Simulation summary

We ran r²SCAN on orthorhombic ZnGa3ON3 [Pmn21, no. 31] and found that its static k value is 9.8.
When Ca2Hf7O16 [R-3] is calculated with r²SCAN, the static k value is 18.5.
We ran r2SCAN+U, with HSE06's ε∞ on orthorhombic BaMn2O4 [Pbcm, no. 57] and found that its static k value is 13.0.
We ran r2SCANh on Sr2NH [R-3m] and found that its static k value is 17.4.
When orthorhombic ordered Mg0.8Hg0.2S [Cmc21, no. 36] is calculated with r2SCANh, the static k value is 7.8.
We ran r²SCAN on orthorhombic YAlS3 [Ama2, no. 40] and found that its static k value is 8.0.
We ran r2SCANh on monoclinic Rb2TeS4 [C2/m, no. 12] and found that its static k value is 17.3.
We ran r2SCANh on Cu2BeGeS4 [I-42m] and found that its static k value is 8.8.
We ran r2SCAN+U, with HSE06's ε∞ on tetragonal SrNi2V2O8 [I41cd, no. 110] and found that its static k value is 12.3.
We ran r2SCAN, with HSE06's ε∞ on monoclinic CuMg2V2O8 [P21/c, no. 14] and found that its static k value is 9.1.
When tetragonal Sr2AlTaO6 (strontium aluminum tantalate) [P4/mmm, no. 123] is calculated with r2SCAN0, the static k value is 34.3. Experimentally, Sr(Al0.5Ta0.5)O3 (alloy, cubic, ordered, Fm-3m) has a static permittivity of 11.78.
When AsClF2 [Ama2] is calculated with HSEsol, the static k value is 2.9.
When rhombohedral MgHfO3 (magnesium hafnate) [R-3, no. 148] is calculated with HSE, the static k value is 13.8.
We ran r2SCAN+U, with HSE06's ε∞ on rhombohedral V3MoO6 [R3, no. 146] and found that its static k value is 14.6.
When rhombohedral BiAl(BO3)2 [R-3, no. 148] is calculated with PBE0, the static k value is 17.3.
When rhombohedral CaHgO2 [R-3m, no. 166] is calculated with r2SCAN0, the static k value is 6.7.
When MgGa2SnN4 [I-42m] is calculated with r²SCAN, the static k value is 10.1.
When orthorhombic Na2LiInP2 [Ibam, no. 72] is calculated with HSE, the static k value is 18.6.
When orthorhombic Sc2TiO5 [Cmc21, no. 36] is calculated with r²SCAN, the static k value is 18.7.
We ran r²SCAN on BaSr3Zr4O12 [Pm] and found that its static k value is 39.6.
We ran HSEsol on cubic Tl3TaSe4 (thallium tantalum selenide) [I-43m, no. 217] and found that its static k value is 18.9.
When orthorhombic perovskite yttrium indate is calculated with HSE, the static k value is 37.5. As measured, YInO3 (hexagonal, P63cm) has a static permittivity of 10 (298 K, impedance analysis).
When tetragonal Tl2SeBr4 [I4/mmm, no. 139] is calculated with HSEsol, the static k value is 15.4.
We ran r2SCANh on chalcopyrite magnesium silicon diphosphide and found that its static k value is 9.6.